Task: estimate the PBEsol on HSE06 geometries result for the Fe_Ga–Al_Ga pair in GaN (charge 0, spin 5/2, about C1 symmetry, nucleus: Ga with 4 N at 1.94 to 1.95 Å, 3.2 Å from the atom with the most spin, mean of 2 alike) (remark: the isotropic part lacks core polarization).
Answer: A_iso(⁶⁹Ga) 10.3 MHz and axial hyperfine coupling constant b of ⁶⁹Ga (with A∥ = a + 2b) 1.18 MHz

Task: estimate the RPBE on rescaled r²SCAN geometries result for a freestanding 3.01 nm thick membrane with (11-20) surface orientation, made of Os in P6_3/mmc (22 atomic layers) (remark: this method missed its lab check on elements' work functions).
Answer: work function 4.61 eV

Q: What does r²SCAN ΔSCF on r²SCAN+rVV10 geometries give for a surface Al atom (bonded to 4 O; 2.4 Å below the adsorbate-free surface's top heavy atom) beside intact adsorbed AlCl3 on bare non-crystalline Al2O3 (coverage 0.90 per nm²) (remark: its lab check passed, but had no case like this; one small patch, and a learned potential made the glass; partly dissociated, with a bond stretched by over 18%; its calibration, in a metal, may not carry over; a bond of the surface opens)?
A: The BE(Al 2p3/2) relative to E_vac of the surface prior to adsorption (single-line experimental calibration) is 80.60 eV.

Q: What does optB88-vdW//rev-vdW-DF2 give for the transfer of one hydrogen atom from SiHCl* to the surface, leaving SiCl*, on Co/Si-terminated CoSi(100) with Si preadsorbed at an areal density of 13.7 nm⁻² (1.17 nm² cell) (remark: not checked against measurements; the surface itself rearranges)?
A: The surface reaction energy ΔE, each adsorbate in its own cell is -0.53 eV.

Task: estimate the PBEsol on r²SCAN+rVV10 geometries result for a free-standing (100) film of 6 cation layers cut from β (C2/m) Ga2O3 (indexed on a 12.2 × 3.0 × 5.8 Å cell, 2×1 cell, bare, doped with 2 N for O and 1 O vacancy per 35 Å² cell, dopants in the outermost cation layer) (remark: not checked against measurements).
Answer: energy of solution of nitrogen from NH3, releasing H2O 1.998 eV per N and doping-induced shift of the dopant-side vacuum level relative to the far-side vacuum level 0.62 eV

Task: estimate the PBEsol ΔSCF on r²SCAN+rVV10 geometries result for an F atom (bonded to N of the surface) of reacted F2 (split into F (on N) and F (on Hf)) on aminated m-HfO2(001) (3.8 μ-NH2 nm⁻², 3.8 μ-OH nm⁻²) (coverage 0.95 per nm²) (remark: its lab check passed, but had no case like this; the surface is metastable, as it has a lower form; other products may be lower; less sure, as electrons probably drifted into a level that the hole pulls down).
Answer: BE(F 1s) relative to E_vac of the surface prior to adsorption (single-line experimental calibration) 691.42 eV

Q: What does PBEsol on HSE06 geometries give for Tc on Mg's site in MgO in Fm-3m (charge +3, spin 1, about D4h symmetry)?
A: The integrated spin density summed over all Mg sites is 0.04 electrons, the integrated spin density summed over all O sites is 0.54 electrons and the integrated spin density summed over all Tc sites is 1.42 electrons.

Task: estimate the rev-vdW-DF2 result for the reaction Ni(CH3C(O)CHC(CH2)O)(acac)* → Ni(acac)* + CH3C(O)CHC(CH2)O* on Ni/Si-terminated NiSi(010) (axes b < a < c) (acac: acetylacetonate) (remark: this method missed its lab check; the surface itself rearranges; a lower path, on which other bonds change too, may exist).
Answer: transition-state energy relative to the adsorbed reactant 0.35 eV